- amorphous SiO2 with 4.1 OH per nm², Si atom (bonded to 2 H, and to O of the surface) of intact adsorbed SiH2, coverage 0.69 per nm²: HSE06 ΔSCF on r²SCAN+rVV10 geometries (remark: not checked against measurements; one small patch, and a learned potential made the glass; the surface is metastable, as it has a lower form; at best metastable, as a reacted form is lower) core-level Si 2p3/2 binding-energy shift (relative to Si bonded to 2 H in gaseous SiH2) -2.10 eV